Computed values

Calculations on Os2Fe2Hg3BaO12 [Pn-3] with r2SCAN+rVV10 yield a bulk modulus of 187 GPa.

Calculations on Fe4Ni3PtSi16 [P4/mmm] with PBEsol yield a bulk modulus of 184 GPa.

Calculations on Al3Co4Mn [Pmmm] with r2SCAN yield a bulk modulus of 172 GPa.

Calculations on ordered Sr0.5Ca0.5HfO3 [Pmc21] with r2SCAN yield a bulk modulus of 167 GPa.

Calculations on Nb2Cd4O9 [P-3c1] with r2SCAN yield a bulk modulus of 149 GPa.

With r2SCAN, we obtain for Cr2VP3 [P63/mcm] a bulk modulus of 114 GPa.

Calculations on BeTaB [P63/mmc] with r2SCAN yield a bulk modulus of 254 GPa.

Calculations on ordered ScIn0.5Ga0.5 [Fm-3m] with r2SCAN yield a bulk modulus of 76 GPa.

Calculations on PtCa5Si2 [I4/mcm] with PBEsol yield a bulk modulus of 46 GPa.

With r2SCAN+rVV10, we obtain for ZnBaSi3 [Pnma] a bulk modulus of 67 GPa.

Calculations on Ni2Mn [Immm] with r2SCAN yield a bulk modulus of 166 GPa.

Calculations on U2BaO6 [P4/mmm] with r2SCAN+U yield a bulk modulus of 151 GPa.

With r2SCAN, we obtain for Ca3N2 [C2/m] a bulk modulus of 75 GPa.

Calculations on SnCo [R-3m] with r2SCAN yield a bulk modulus of 62 GPa.

With r2SCAN, we obtain for Mo3Cr2N6 [Cm] a bulk modulus of 278 GPa.

With r2SCAN+U, we obtain for CoIBr [I212121] a bulk modulus of 9 GPa.